Relaxed structures from a DFT study of W on Si's site at the 30° Shockley partial in Si (Fd-3m)

They can include metastable forms and reference structures, such as a clean host or a free molecule. Learned potentials proposed many of the starting structures, and made any amorphous part.

The defect in the dipole's cell (Si575W), relaxed in r2SCAN:
576
Lattice="20.5541 -18.8822 0.9265 19.5229 18.8822 -0.7957 0 0 15.3992" pbc="T T T"
Si 11.989 9.025 -0.318
Si 27.569 9.822 -0.263
Si 25.389 6.668 -0.165
Si 25.364 9.017 -0.182
Si 14.228 9.808 -0.207
Si 14.25 12.177 -0.194
Si 16.554 3.531 -0.081
Si 23.24 3.527 -0.056
Si 16.5 5.887 -0.15
Si 23.179 5.88 -0.118
Si 18.726 6.666 -0.12
Si 18.705 9.023 -0.14
Si 20.929 9.805 -0.135
Si 20.936 12.162 -0.111
Si 23.156 12.948 -0.135
Si 16.493 12.95 -0.124
Si 16.548 15.311 -0.06
Si 23.189 15.305 -0.072
Si 21.031 2.74 -0.035
Si 18.791 16.104 -0.028
Si 12.381 -0.411 0.142
Si 18.933 -0.395 0.091
Si 25.787 -0.368 0.112
Si 14.554 0.388 0.072
Si 21.142 0.387 0.081
Si 28.069 0.423 0.138
Si 12.423 -2.778 0.266
Si 25.796 -2.724 0.279
Si 28.077 -6.675 0.408
Si 10.287 -6.032 0.433
Si 10.283 -3.724 0.434
Si 30.303 -5.863 0.506
Si 30.293 -3.483 0.459
Si 8.048 -6.728 0.554
Si 5.873 -2.774 0.667
Si 32.552 -2.771 0.722
Si 5.945 -0.393 0.843
Si 3.778 0.408 0.933
Si 32.558 -0.436 1.034
Si 39.527 -0.41 1.063
Si 37.332 0.404 1.089
Si 4.059 2.762 1.157
Si 6.328 3.527 1.24
Si 6.373 5.891 1.318
Si 33.113 3.619 1.404
Si 30.903 2.861 1.518
Si 33.139 5.961 1.466
Si 8.623 6.643 1.519
Si 28.708 6.708 1.611
Si 28.692 9.049 1.634
Si 10.871 9.834 1.581
Si 9.182 -0.623 1.715
Si 10.95 2.692 1.68
Si 13.135 5.877 1.681
Si 26.513 5.887 1.747
Si 15.354 9.029 1.732
Si 13.175 3.514 1.764
Si 26.572 3.533 1.806
Si 19.846 5.879 1.814
Si 15.366 6.666 1.758
Si 22.063 6.662 1.805
Si 22.038 9.015 1.787
Si 17.586 9.808 1.78
Si 24.254 9.798 1.751
Si 24.253 12.147 1.772
Si 17.601 12.168 1.803
Si 19.831 12.952 1.822
Si 17.686 2.743 1.867
Si 24.371 2.74 1.867
Si 19.904 3.525 1.875
Si 19.879 15.309 1.889
Si 22.106 16.105 1.876
Si 15.605 -0.4 2.045
Si 22.308 -0.398 1.993
Si 11.245 0.366 2.038
Si 17.813 0.391 2.01
Si 24.524 0.387 1.966
Si 17.953 -16.11 2.083
Si 20.183 -15.316 2.072
Si 20.238 -12.957 2.146
Si 20.19 -3.531 2.118
Si 15.73 -2.753 2.13
Si 22.41 -2.75 2.127
Si 22.47 -12.172 2.164
Si 15.825 -12.146 2.191
Si 15.825 -9.798 2.223
Si 22.493 -9.809 2.196
Si 18.042 -9.019 2.188
Si 24.727 -9.026 2.246
Si 18.022 -6.667 2.178
Si 24.731 -6.657 2.229
Si 13.572 -5.903 2.241
Si 20.24 -5.885 2.171
Si 13.53 -3.551 2.192
Si 26.966 -3.474 2.234
Si 29.377 -0.225 2.167
Si 11.388 -9.061 2.345
Si 26.967 -5.854 2.308
Si 9.167 -2.883 2.325
Si 29.205 -2.613 2.34
Si 29.196 -9.858 2.404
Si 11.376 -6.724 2.368
Si 31.435 -6.666 2.466
Si 6.941 -5.956 2.497
Si 6.958 -3.618 2.541
Si 33.678 -5.892 2.637
Si 33.703 -3.515 2.687
Si 7.249 0.365 2.692
W 31.596 0.92 2.739
Si 35.973 -2.781 2.788
Si 2.705 -0.408 2.851
Si 0.513 0.4 2.898
Si 36.176 -0.417 2.968
Si 34.02 0.474 3.119
Si 7.474 2.704 3.148
Si 34.168 2.843 3.34
Si 32.028 6.715 3.416
Si 9.746 3.43 3.536
Si 29.814 3.634 3.507
Si 9.751 5.821 3.478
Si 29.806 5.968 3.527
Si 11.989 9.026 3.533
Si 11.987 6.645 3.579
Si 14.224 9.819 3.64
Si 27.582 9.81 3.581
Si 14.321 2.734 3.73
Si 27.665 2.742 3.742
Si 16.496 5.882 3.7
Si 23.187 5.879 3.727
Si 18.722 6.664 3.729
Si 25.398 6.67 3.676
Si 18.705 9.022 3.707
Si 25.37 9.021 3.664
Si 20.929 9.806 3.713
Si 14.239 12.194 3.654
Si 20.942 12.164 3.736
Si 23.165 12.949 3.712
Si 16.483 12.96 3.724
Si 21.037 2.74 3.808
Si 16.548 3.524 3.77
Si 23.246 3.525 3.784
Si 16.527 15.322 3.794
Si 23.21 15.307 3.772
Si 18.769 16.107 3.821
Si 18.971 -0.395 3.925
Si 25.594 -0.396 3.928
Si 21.179 0.388 3.909
Si 27.799 0.376 3.854
Si 21.268 -16.115 3.987
Si 16.88 -15.294 4.034
Si 23.512 -15.322 4.015
Si 19.064 -2.749 4.031
Si 12.23 -0.429 4.047
Si 14.445 0.385 3.951
Si 23.572 -12.963 4.092
Si 16.913 -12.941 4.104
Si 19.136 -12.164 4.08
Si 19.146 -9.808 4.111
Si 21.371 -9.029 4.117
Si 21.356 -6.672 4.104
Si 16.905 -5.891 4.104
Si 23.583 -5.894 4.135
Si 16.855 -3.538 4.054
Si 23.54 -3.537 4.073
Si 12.417 -2.774 4.122
Si 25.763 -2.746 4.114
Si 25.814 -12.189 4.159
Si 12.506 -9.835 4.239
Si 25.842 -9.821 4.183
Si 14.712 -9.029 4.16
Si 14.694 -6.679 4.154
Si 28.081 -9.042 4.301
Si 28.091 -6.662 4.258
Si 10.244 -5.912 4.289
Si 10.225 -3.552 4.296
Si 30.338 -3.464 4.301
Si 8.046 -6.725 4.403
Si 30.329 -5.85 4.364
Si 5.914 -2.793 4.508
Si 32.611 -2.743 4.639
Si 6.124 -0.431 4.63
Si 3.915 0.391 4.735
Si 39.437 -0.403 4.918
Si 32.874 -0.413 4.99
Si 37.225 0.405 4.968
Si 30.751 0.526 5.032
Si 4.078 2.754 4.995
Si 6.342 3.518 5.073
Si 6.382 5.886 5.158
Si 33.104 3.644 5.293
Si 33.123 5.976 5.336
Si 30.913 2.845 5.409
Si 8.628 6.643 5.364
Si 10.873 9.835 5.433
Si 10.924 2.679 5.545
Si 13.127 5.866 5.534
Si 28.706 6.7 5.486
Si 28.692 9.043 5.492
Si 13.161 3.498 5.618
Si 26.505 5.893 5.6
Si 15.361 6.661 5.606
Si 22.066 6.661 5.649
Si 15.352 9.026 5.576
Si 22.038 9.014 5.634
Si 17.586 9.806 5.626
Si 24.254 9.795 5.598
Si 24.249 12.144 5.624
Si 17.603 12.167 5.645
Si 17.691 2.743 5.712
Si 24.352 2.741 5.722
Si 19.907 3.525 5.721
Si 26.548 3.542 5.652
Si 19.848 5.879 5.659
Si 19.834 12.952 5.665
Si 19.883 15.311 5.727
Si 22.112 16.107 5.712
Si 15.64 -0.401 5.85
Si 17.838 0.391 5.83
Si 24.475 0.389 5.843
Si 17.936 -16.113 5.942
Si 20.17 -15.321 5.924
Si 22.273 -0.4 5.863
Si 28.831 -0.432 5.865
Si 20.228 -12.962 5.998
Si 15.819 -12.15 6.049
Si 22.459 -12.178 6.017
Si 22.481 -9.819 6.047
Si 18.038 -9.022 6.042
Si 18.017 -6.67 6.033
Si 20.235 -5.889 6.024
Si 13.536 -3.555 6.04
Si 20.184 -3.534 5.97
Si 15.735 -2.754 5.971
Si 22.402 -2.754 5.978
Si 11.094 0.348 5.988
Si 15.821 -9.802 6.077
Si 24.715 -9.042 6.097
Si 24.706 -6.682 6.077
Si 13.577 -5.908 6.083
Si 26.9 -3.539 6.08
Si 11.387 -9.067 6.169
Si 11.379 -6.73 6.168
Si 26.939 -5.9 6.156
Si 29.136 -2.75 6.17
Si 29.199 -9.856 6.253
Si 31.443 -6.666 6.324
Si 6.935 -5.96 6.349
Si 9.143 -2.873 6.302
Si 6.942 -3.622 6.419
Si 33.686 -5.9 6.508
Si 33.728 -3.53 6.581
Si 2.75 -0.404 6.636
Si 7.09 0.394 6.642
Si 35.983 -2.762 6.66
Si 0.548 0.4 6.691
Si 36.109 -0.394 6.895
Si 9.141 -0.62 6.957
Si 33.903 0.455 6.995
Si 7.446 2.723 7.017
Si 34.156 2.807 7.176
Si 9.744 5.827 7.331
Si 32.018 6.734 7.282
Si 9.731 3.439 7.391
Si 29.829 3.565 7.398
Si 29.819 5.92 7.392
Si 11.984 6.644 7.43
Si 11.991 9.023 7.383
Si 27.57 9.817 7.424
Si 16.502 5.885 7.546
Si 25.387 6.669 7.529
Si 25.363 9.018 7.515
Si 14.231 9.806 7.491
Si 14.255 12.174 7.506
Si 14.335 2.734 7.576
Si 27.647 2.767 7.585
Si 16.556 3.529 7.617
Si 23.233 3.527 7.639
Si 23.177 5.88 7.579
Si 18.728 6.665 7.577
Si 18.706 9.023 7.555
Si 20.93 9.805 7.561
Si 20.935 12.162 7.584
Si 23.155 12.948 7.561
Si 16.496 12.952 7.572
Si 16.554 15.313 7.639
Si 23.188 15.305 7.623
Si 21.025 2.739 7.661
Si 18.795 16.105 7.669
Si 21.278 -16.117 7.827
Si 12.384 -0.412 7.842
Si 18.93 -0.397 7.787
Si 25.589 -0.404 7.787
Si 14.559 0.387 7.772
Si 21.138 0.386 7.772
Si 27.776 0.419 7.762
Si 16.86 -15.308 7.893
Si 23.521 -15.327 7.853
Si 23.576 -12.967 7.935
Si 19.129 -12.171 7.932
Si 16.846 -3.535 7.906
Si 23.529 -3.541 7.926
Si 19.056 -2.75 7.883
Si 16.906 -12.952 7.959
Si 25.819 -12.198 8.004
Si 19.144 -9.814 7.962
Si 25.841 -9.829 8.032
Si 14.706 -9.028 8.013
Si 21.368 -9.033 7.969
Si 14.684 -6.679 8.007
Si 21.353 -6.676 7.956
Si 16.896 -5.889 7.957
Si 23.579 -5.898 7.987
Si 12.424 -2.779 7.965
Si 25.753 -2.755 7.972
Si 12.489 -9.805 8.097
Si 28.083 -6.669 8.111
Si 10.288 -6.034 8.132
Si 10.284 -3.725 8.133
Si 28.08 -9.048 8.152
Si 8.049 -6.731 8.247
Si 30.32 -5.85 8.214
Si 30.323 -3.461 8.168
Si 5.872 -2.773 8.361
Si 32.593 -2.714 8.504
Si 5.942 -0.392 8.533
Si 3.774 0.409 8.62
Si 39.532 -0.407 8.742
Si 37.339 0.402 8.781
Si 32.804 -0.368 8.946
Si 4.058 2.762 8.854
Si 6.328 3.527 8.938
Si 6.373 5.891 9.017
Si 33.107 3.618 9.141
Si 33.13 5.956 9.18
Si 8.623 6.642 9.218
Si 30.902 2.873 9.349
Si 28.693 6.728 9.314
Si 28.685 9.065 9.331
Si 10.874 9.832 9.281
Si 9.18 -0.623 9.412
Si 10.95 2.692 9.379
Si 13.137 5.874 9.38
Si 15.358 9.022 9.427
Si 24.254 9.798 9.449
Si 13.176 3.512 9.463
Si 26.545 3.547 9.516
Si 19.846 5.879 9.513
Si 26.502 5.9 9.45
Si 15.369 6.661 9.455
Si 22.064 6.662 9.504
Si 22.038 9.015 9.485
Si 17.589 9.806 9.477
Si 24.251 12.148 9.47
Si 17.606 12.165 9.499
Si 19.835 12.951 9.519
Si 17.687 2.743 9.567
Si 24.349 2.744 9.571
Si 19.904 3.524 9.576
Si 19.885 15.308 9.586
Si 22.11 16.105 9.573
Si 15.612 -0.398 9.747
Si 22.268 -0.401 9.707
Si 28.823 -0.383 9.722
Si 11.244 0.366 9.737
Si 17.822 0.391 9.714
Si 24.464 0.39 9.693
Si 17.961 -16.114 9.785
Si 20.186 -15.319 9.769
Si 20.237 -12.962 9.845
Si 20.181 -3.535 9.82
Si 15.732 -2.752 9.831
Si 22.398 -2.754 9.832
Si 15.819 -12.152 9.9
Si 22.467 -12.179 9.864
Si 15.821 -9.804 9.927
Si 22.484 -9.82 9.896
Si 18.037 -9.023 9.89
Si 24.717 -9.043 9.946
Si 18.016 -6.671 9.88
Si 24.707 -6.681 9.928
Si 13.572 -5.901 9.941
Si 20.234 -5.89 9.873
Si 13.532 -3.549 9.892
Si 26.899 -3.532 9.936
Si 26.938 -5.895 10.009
Si 9.166 -2.882 10.023
Si 29.123 -2.714 10.024
Si 30.889 0.613 9.969
Si 29.198 -9.858 10.105
Si 11.385 -9.055 10.051
Si 11.375 -6.719 10.071
Si 31.448 -6.668 10.168
Si 6.939 -5.955 10.19
Si 6.956 -3.616 10.237
Si 33.696 -5.909 10.346
Si 33.741 -3.542 10.407
Si 7.243 0.364 10.388
Si 36.009 -2.776 10.496
Si 2.712 -0.408 10.541
Si 0.524 0.399 10.585
Si 36.287 -0.42 10.703
Si 34.126 0.386 10.79
Si 7.472 2.703 10.847
Si 34.2 2.765 11.005
Si 32.029 6.723 11.125
Si 9.745 3.428 11.235
Si 29.792 3.723 11.236
Si 9.75 5.819 11.177
Si 29.789 6.032 11.241
Si 11.991 9.021 11.232
Si 11.987 6.641 11.278
Si 14.231 9.801 11.338
Si 27.575 9.825 11.278
Si 14.322 2.735 11.43
Si 27.658 2.77 11.439
Si 16.497 5.882 11.4
Si 23.184 5.881 11.431
Si 18.724 6.664 11.429
Si 25.393 6.674 11.384
Si 18.706 9.022 11.407
Si 25.367 9.025 11.367
Si 20.93 9.806 11.413
Si 14.254 12.166 11.352
Si 20.942 12.164 11.436
Si 16.493 12.947 11.425
Si 23.165 12.95 11.412
Si 21.034 2.741 11.514
Si 16.549 3.524 11.471
Si 23.241 3.527 11.495
Si 16.547 15.306 11.494
Si 23.21 15.308 11.472
Si 18.786 16.103 11.523
Si 18.974 -0.393 11.64
Si 21.184 0.39 11.638
Si 27.718 0.406 11.626
Si 21.274 -16.116 11.685
Si 16.881 -15.311 11.734
Si 23.515 -15.323 11.714
Si 19.065 -2.747 11.737
Si 12.23 -0.427 11.746
Si 25.545 -0.396 11.657
Si 14.446 0.386 11.651
Si 16.917 -12.954 11.804
Si 23.573 -12.963 11.791
Si 19.136 -12.169 11.779
Si 19.146 -9.813 11.811
Si 21.37 -9.031 11.818
Si 21.352 -6.675 11.806
Si 16.907 -5.888 11.807
Si 23.578 -5.897 11.838
Si 16.856 -3.536 11.756
Si 23.53 -3.54 11.778
Si 12.416 -2.772 11.821
Si 25.75 -2.746 11.826
Si 25.815 -12.19 11.859
Si 12.51 -9.828 11.944
Si 25.841 -9.822 11.884
Si 14.714 -9.023 11.862
Si 14.696 -6.674 11.855
Si 28.082 -9.044 12.002
Si 28.09 -6.664 11.958
Si 10.242 -5.907 11.99
Si 10.223 -3.547 11.996
Si 30.342 -3.458 12.002
Si 8.041 -6.714 12.101
Si 30.329 -5.846 12.054
Si 5.914 -2.795 12.207
Si 32.629 -2.737 12.326
Si 6.121 -0.432 12.33
Si 3.91 0.39 12.437
Si 30.952 0.605 12.43
Si 39.5 -0.41 12.629
Si 33.011 -0.408 12.696
Si 37.316 0.397 12.676
Si 4.077 2.753 12.697
Si 6.341 3.517 12.773
Si 6.381 5.885 12.859
Si 33.141 3.61 12.956
Si 33.145 5.95 13.022
Si 30.941 2.868 13.054
Si 8.628 6.641 13.063
Si 10.871 9.834 13.129
Si 10.922 2.679 13.244
Si 13.127 5.865 13.234
Si 28.691 6.747 13.192
Si 28.684 9.077 13.195
Si 13.16 3.498 13.318
Si 26.506 5.897 13.306
Si 15.361 6.659 13.308
Si 15.353 9.022 13.28
Si 22.037 9.015 13.336
Si 17.587 9.803 13.328
Si 24.252 9.797 13.302
Si 24.248 12.146 13.326
Si 17.606 12.163 13.35
Si 17.691 2.745 13.415
Si 24.36 2.742 13.428
Si 19.907 3.527 13.426
Si 26.554 3.541 13.368
Si 19.847 5.881 13.362
Si 22.064 6.663 13.354
Si 19.836 12.95 13.368
Si 19.888 15.308 13.432
Si 22.116 16.106 13.416
Si 29.028 -0.339 13.483
Si 17.835 0.393 13.537
Si 17.956 -16.118 13.64
Si 20.181 -15.317 13.624
Si 15.638 -0.399 13.552
Si 22.305 -0.394 13.595
Si 24.522 0.393 13.607
Si 20.235 -12.959 13.697
Si 22.465 -12.173 13.716
Si 15.828 -12.149 13.743
Si 22.487 -9.813 13.746
Si 18.042 -9.02 13.741
Si 18.021 -6.667 13.734
Si 20.239 -5.885 13.727
Si 13.536 -3.551 13.74
Si 20.19 -3.529 13.674
Si 15.735 -2.752 13.672
Si 22.41 -2.748 13.689
Si 11.091 0.348 13.687
Si 15.826 -9.8 13.776
Si 24.721 -9.033 13.797
Si 24.717 -6.669 13.776
Si 13.577 -5.903 13.783
Si 26.925 -3.509 13.779
Si 11.387 -9.058 13.87
Si 11.379 -6.723 13.868
Si 26.951 -5.879 13.853
Si 29.158 -2.69 13.853
Si 29.198 -9.859 13.953
Si 31.44 -6.667 14.018
Si 9.142 -2.871 14.003
Si 6.934 -5.959 14.053
Si 6.941 -3.621 14.121
Si 33.692 -5.924 14.192
Si 33.736 -3.565 14.246
Si 35.992 -2.779 14.349
Si 7.085 0.392 14.345
Si 2.761 -0.406 14.351
Si 0.565 0.397 14.412
Si 36.187 -0.417 14.577
Si 9.139 -0.619 14.658
Si 33.993 0.387 14.716
Si 7.444 2.722 14.718
Si 34.169 2.757 14.859
Si 29.834 3.606 15.017
Si 9.743 5.826 15.031
Si 32.034 6.731 14.962
Si 9.73 3.439 15.091
Si 29.828 5.949 15.064
Si 11.982 6.645 15.129
Si 14.334 2.735 15.277
Si 27.687 2.744 15.278
Si 21.281 -16.117 15.531
Si 16.858 -15.317 15.582
Si 23.522 -15.326 15.557
Si 23.576 -12.967 15.636
Si 19.133 -12.169 15.63
Si 16.848 -3.533 15.606
Si 23.563 -3.518 15.628
Si 19.057 -2.748 15.585
Si 16.911 -12.957 15.653
Si 25.818 -12.198 15.704
Si 19.15 -9.81 15.661
Si 25.84 -9.83 15.731
Si 14.711 -9.023 15.709
Si 21.375 -9.024 15.668
Si 14.686 -6.675 15.705
Si 21.368 -6.665 15.656
Si 16.898 -5.886 15.656
Si 23.597 -5.879 15.688
Si 12.497 -9.807 15.789
Si 28.075 -9.052 15.851
